DFT results

We ran HSE06 on a neutral B_i center in CrPd14Ga (#123) (32 atoms per supercell, pure elements as reference) (remark: doubtful: it includes the strain energy of another functional's geometry) and found that its defect formation energy is -1.36 eV.

When Cu3Ge (#194) is calculated with r²SCAN (remark: doubtful), the avg. NN distance rNN is 2.572 Å and the length of lattice vector a is 5.234 Å. As measured, Cu3Ge (P63/mmc) has a = 4.169, c = 7.499 Å (D0_18, phase stable above 636 C).

We ran rVV10 on Ir3Si (#140) and found that its theoretical band-gap energy is 0.00 eV.

When the Y2S3 (010) surface (#62) (film thickness 3.8 Å) is calculated with HSE06, the surface formation energy is 0.45 J m⁻².

We ran r²SCAN+rVV10 on the (001) surface of Rh5NiIn6 (P2/m) (6.8 Å film) and found that its electronic density of states near the Fermi level (within about 0.2 eV) is 0.416 states/eV per atom.

When a neutral Mo_Zr center in Zr2MoRh (#225) (32 atoms per supercell, pure elements as reference) is calculated with r²SCAN, the defect formation energy is 0.65 eV.

When a P_Ge center in SiGe (#58) (1 out of 16) is calculated with r²SCAN, the theoretical largest eigenvalue gap in the neighborhood of the Fermi level is 0.734 eV and the theoretical energy gap between occupied and unoccupied states is 0.000 eV. When Si0.5Ge0.5 (alloy, amorphous) is measured, the optical gap is 1.43 eV (film, hydrogenated a-Si,Ge:H, about 50 at.% Ge, magnetron sputtered, Tauc plot).

We ran r²SCAN on the VAu8 (001) surface (#139) (film thickness 4.0 Å) (remark: not the ground state) and found that its avg. NN distance rNN is 2.825 Å, its extent of the slab's atomic coordinates along the surface normal is 1.995 Å and its minimum distance between any two atoms is 2.794 Å.

We ran r²SCAN+D3(BJ) on a 2D form of SrHI (#129) (1 layer thick) and found that its electron affinity χ is 2.33 eV.

We ran HSE06 on the (110) surface of Po (Pm-3m) (11.7 Å film) (remark: doubtful: it includes the strain energy of another functional's geometry) and found that its surface formation energy is 0.31 J m⁻².

We ran r²SCAN+D3(BJ) on P substituting for Se (site 4 of 4) in ZrSnSe4 (Cmc21) (1 in 24) (remark: doubtful) and found that its ΔE_sub is 1.29 eV.

When the (100) surface of Nb2Ni (I4/mcm) (12.3 Å film) is calculated with LDA (remark: doubtful: it includes the strain energy of another functional's geometry), the surface formation energy is 2.81 J m⁻².